compound	symmetry	system	experiment	functional	remark	result
C$_4$Cl$_3$CoO$_4$Si	R3, rhombohedral	-	-	rev-vdW-DF2	-	cell volume per atom 19.0 A^3/atom
MnNi$_2$Pd$_2$Cu$_3$	P4mm, tetragonal	-	-	DFT-PBEsol	-	cell volume per atom 12.1 A^3/atom
C$_6$H$_{12}$N$_2$O$_8$	P$\bar{1}$, triclinic	-	-	DD-r2SCANH	-	calculated VBM–CBM gap 7.93 eV
RuF₂Cl₂	Cmmm	at the lattice parameters of RuF₂Br₂	-	HISS	-	magnetization M 0.40 μB per atom
Li3BrI2	Imm2	-	-	PET-OMat-S (machine-learned potential)	-	cell volume per atom 30.6 A^3/atom
Ne	Fm$\bar{3}$m, cubic	-	a = 4.42 Å (fcc); Ne (solid, Fm-3m): density 1444 kg/m³, or 1.444 g/cm³ (solid)	HSE06+D3	doubtful: two programs disagree under rVV10	unit-cell parameter a 4.207 Å; D$_{calc}$ 1.801 g cm⁻³; mean nearest-neighbor separation 2.975 Å
YScTe$_4$	C2/m, monoclinic	-	-	DFT-PBEsol	-	E$_f$ -1.12 eV per atom
Pb$_2$AlTaO$_6$	Fm$\bar{3}$m, cubic	-	-	DFT-r2SCAN	-	harmonic mean of the directional hole effective masses 0.464 mₑ; median optical excitation energy 6.757 eV
Na$_4$Ta$_3$NbO$_{12}$	Im$\bar{3}$m, cubic	-	-	DFT-HSE06	-	cell volume per atom 12.2 A^3/atom
Ga$_2$AlAs$_3$	Cm, monoclinic	-	-	DFT-HSE06	-	calculated VBM–CBM gap 1.50 eV
Ca2CrP3	P-1	-2% biaxial strain in the (001) plane	-	DFT-PBEsol	-	average DOS within approximately ±0.4 eV of the Fermi level 0.488 states/eV per atom; strain energy per atom 4.064 meV atom⁻¹; direction-averaged in-plane stress σ$_{ip}$ (positive for tension) -1.726 GPa
Lu$_2$ZnPtO$_6$	C2/m, monoclinic	-	-	DFT-HSE06	-	D$_{calc}$ 9.960 g cm⁻³; mean nearest-neighbor separation 2.040 Å; unit-cell parameter a 9.739 Å; unit-cell edge length b 5.394 Å; lattice parameter c 5.337 Å; cell angle beta (conventional cell) 122.8 deg